Calculated properties

crystal, symmetry, system, functional, frequency below which heat is carried in 100 nm grains (50%) [cm-1], frequency below which heat is carried in 100 nm grains (90%) [cm-1]
delafossite AgCrO2, R-3m, at 300 K, r²SCAN+U, 169, 333
triclinic Ga2 S1 Se3 Zn1, No. 1, 300 K, r²SCAN, 53, 91
tetragonal Be5 Se2 Te3, No. 119, 600 K, r²SCAN, 93, 147
kesterite-type Cu2MgSnSe4, -, 300 K, r²SCAN, 40, 81
gamma-BiB3O6, P21/c, at 600 K, r²SCAN, 211, 718
orthorhombic Al1 In1 Se3, No. 36, 300 K, r²SCAN+rVV10, 42, 117
rhodochrosite (MnCO3), R-3c, at 600 K, r²SCAN+U, 103, 237
monoclinic K2 O4 Zn3, No. 15, 300 K, r²SCAN, 65, 199
trigonal Mo3 S4 Se2 Te2 W1, No. 156, 600 K, r²SCAN+rVV10, 98, 150
In(SeO3)F, P-1, at 300 K, r²SCAN, 58, 203
orthorhombic Ag1 O8 Ta3, No. 72, 600 K, r²SCAN, 138, 711
hexagonal Au1 Cu1 O4 Y2, No. 187, 300 K, r²SCAN, 80, 220